BEEF-vdW run on Ba2ZnO3 [C2/c], B substituting for Zn, 1 in 4 (remark: doubtful: it includes the strain energy of another functional's geometry) finished: substitution energy E_sub = 0.10 eV
r²SCAN run on Mo2CrPtN [P4/mmm], neutral Mo-on-Pt antisite (Mo_Pt), periodic cell with 30 atoms (remark: doubtful) finished: density of states N(E) averaged over approximately EF ± 0.4 eV = 0.663 states/eV per atom, electron spin polarization in an energy window around EF = -4.76 %, M_tot per cell = 7.767 Bohr magnetons, maximum local spin moment = 2.366 Bohr magnetons
HISS run on Ca3Mg3In2Ga, (10-10) slab, slab thickness of about 14 Å, indexed in the ordered cell, Ca atoms nearest the surface replaced with Ba (remark: doubtful) finished: density of states N(E) averaged over approximately EF ± 0.2 eV = 0.487 states/eV per atom
PBEsol run on PbFCl-type GdOCl, Br incorporated on the Cl sublattice (Br_Cl), 1 of 8 replaced finished: calculated largest energy gap near the Fermi level = 3.019 eV, calculated occupied-unoccupied gap = 3.019 eV